First-principles data

PBEsol on HSE06 geometries gives a pair made of an oxygen vacancy and hydrogen at an interstitial site (V_{O}–H_{i}) in baddeleyite (ZrO2) (charge -2, spin 1/2, on the O site with 4 Zr at a mean 2.21 Å, about C1 symmetry, nucleus: Zr with 1 H at 2.07 Å and 6 O at 2.07 to 2.31 Å, 3.27 Å from the atom with the most spin) (remark: hardly checked against measurements for such a metal; much of the isotropic part may be the PAW potential's error; the isotropic part is numerically unsure by about 3 MHz; the orbital term is left out, and may be large; the isotropic part lacks core polarization) a ⁹¹Zr Fermi contact term A_iso of 1.81 MHz. DD-PBE0 on HSE06 geometries predicts that a lanthanum-for-hafnium substitution (La_{Hf}) in HfZrO4 (space group Pc) (polar orthorhombic phase, Hf and Zr in alternate (001) planes, charge +2, spin 3/2, about C1 symmetry, nucleus: Zr with 7 O at 2.03 to 2.28 Å, 7.65 Å from the atom with the most spin) (remark: a lower, rearranged state exists; the defect's images may have set the spin's place; the isotropic part is numerically unsure by about 3 MHz; the isotropic part lacks core polarization) has a ⁹¹Zr Fermi contact term A_iso of -4.69 MHz.